compound & space group & case & method & remark & result \\
\hline
tetragonal Cr2B & I4/mcm, #140 & - & PET-OMat-S (machine-learned potential) & - & ΔHf -0.4 eV per atom \\
CaLaRh2 & Fm-3m & - & HSE06 hybrid DFT & - & ΔHf -0.6 eV per atom \\
rhombohedral InYS2 & R-3m, #166 & - & r2SCAN meta-GGA & - & average electron effective mass 1.06 m₀ \\
rhombohedral AlTlPAs & R3m, #160 & - & DFT-LDA & doubtful: the gap is so narrow that the bands may be inverted & directional harmonic mean hole mass ⟨1/mh*⟩⁻¹ 0.061 m₀ \\
orthorhombic ordered Na1.5Li1.5H2At & C222, #21 & - & r²SCAN+D3(BJ) & - & average volume per atom 17 Å³/atom \\
cubic ZnCuPtTa & F-43m, #216 & - & r2SCAN meta-GGA & - & ΔHf -0.3 eV per atom \\
tetragonal ordered Mg0.5Zn0.5PbAs2 & I-4, #82 & - & vdW-DF3-opt1 & without LO-TO splitting & highest-frequency Γ mode without LO–TO splitting 299 1/cm \\
RbLuO2 & P63/mmc & - & r2SCAN meta-GGA & - & ΔHf -3.0 eV per atom \\
cubic Cu4ScMg & F-43m, #216 & -2% uniaxial strain along [111] & HSE06 hybrid DFT & - & lowest ω_opt(Γ) (< 0 if imaginary) 106.2 1/cm \\
NiPt3Co4 & C222 & - & r2SCAN meta-GGA & - & net magnetic moment μ 1.2 μB per atom \\
rhombohedral AgCd3Ba2 & R-3m, #166 & - & DFT (PBEsol) & - & stiffness matrix element C33 53.60 GPa; stiffness matrix element C44 17.06 GPa; intraband plasma frequency ωp (isotropic average) 4.037 eV; in-plane Drude plasma frequency 4.122 eV; ħω_p,c 3.863 eV; orientation-averaged ρλ product 13.13 10⁻¹⁶ Ω m² \\
GaAlB2P4 & Amm2 & -3% biaxial strain in the (001) plane & revM06 & - & calculated minimum direct band gap 2.760 eV; strain energy per atom 21.84 meV atom⁻¹; mean in-plane stress σ∥ (positive = tensile) -7.798 GPa \\